DFT results

| formula | space group | system | theory | remark | vacuum work function [eV] |
|---|---|---|---|---|---|
| Al2PdPt2Zr3Mg (110) surface | Amm2, No. 38 | 5.2 Å film | optPBE-vdW | - | 3.89 |
| Rh2Ti (010) surface | Pnma, No. 62 | 8.2 Å film | PBEsol | - | 4.55 |
| GaAg2BaGe (100) surface | P4/nmm, No. 129 | 6.8 Å film | r2SCAN+SOC | - | 3.29 |
| KRh2P2 | I4/mmm | (101) surface, 3.7 Å film | r2SCAN | - | 4.23 |
| GaNi2Sc (110) surface | Fm-3m, No. 225 | 6.3 Å film | HSE12s | - | 4.01 |
| Sc3S2 (11-20) surface | R-3m, No. 166 | 7.1 Å film | HSE06 | - | 3.01 |
| SrNi3Ge2 | P63/mmc | (10-10) surface, 6.9 Å film | HISS | - | 4.16 |
| VNbSi (001) surface | Pnma, No. 62 | 15.7 Å film | HSE06 | - | 4.08 |
| Ag3Pt (010) surface | C2/m, No. 12 | 4.2 Å film | BEEF-vdW | - | 4.62 |
| Ba2Sr7 | - | (10-11) film, about 10 Å thick ({811} on the underlying cubic axes), with Y for the outermost Sr | PBEsol | - | 2.62 |
| LaN2 (010) surface | C2/c, No. 15 | 6.1 Å film | PBEsol | - | 2.30 |
| FeRu2V5 (100) surface | I4/mmm, No. 139 | 10.3 Å film | HSE06 | - | 4.84 |
| Cu2Ta (11-20) surface | P6/mmm, No. 191 | 6.3 Å film | HSE06 | - | 4.93 |
| Co3Si | Pmmn | (100) surface, 5.9 Å film | PBEsol | - | 5.02 |
| NiSc2La (110) surface | P4/mmm, No. 123 | 9.2 Å film | PBEsol | - | 3.22 |
| Y3Ca (10-11) surface | P63/mmc, No. 194 | 8.5 Å film | MGGAC | - | 3.11 |
| CuNiSc (100) surface | Cmcm, No. 63 | 5.9 Å film | HSE06 | - | 3.92 |
| Nb5Ta4 (10-10) surface | P-3m1, No. 164 | 4.0 Å film | PBEsol | - | 4.04 |
| FePt2Ni6 | C2/m | (001) surface, 14.4 Å film | r2SCAN | - | 4.87 |
| Ag3Au2Pd2 (110) surface | C2/m, No. 12 | 11.0 Å film | optB88-vdW | - | 5.12 |
| Sn5Mg2 (100) surface | P4/mbm, No. 127 | 10.4 Å film | HSE06 | - | 4.04 |
| Pd4Cu3In2 | C2/m | (010) surface, 8.1 Å film | OFR2 | - | 4.50 |
| Au4SrBa (100) surface | Immm, No. 71 | 4.7 Å film | BEEF-vdW | doubtful | 3.87 |
| ZrNiBi | F-43m | (110) surface, 4.4 Å film | HSE06 | - | 4.04 |